Within r2SCAN, Hf3Zr2Sn2 (C2/m) is found to have an unscreened Drude plasma energy of 2.45 eV, a minimum unscreened plasma energy over polarizations of 2.19 eV, a lowest plasmon energy of 16.58 eV, a percentage of solar radiation absorbed by an opaque slab of 44 %, a T_vis of a 10 nm film of 24 % and a hyperbolic window width of 0.00 eV.
Within r2SCAN+U, tetragonal Ti₂VO₆ (P4₂/mnm) is found to have a largest on-site spin moment (sphere-integrated) of 0.81 μB and an E(best non-AM order) − E(best AM order) of -2.5 meV per magnetic atom.
Within r2SCAN, Sc2ZrAl2 (Cmcm) is found to have an average QTAIM charge of Sc of 1.21 e, an average QTAIM charge of Zr of 0.12 e and an average QTAIM charge of Al of -1.26 e.
orthorhombic cobalt diarsenide (Pbca) was studied in r2SCAN, where its shortest Co–As distance equals 2.30 Å.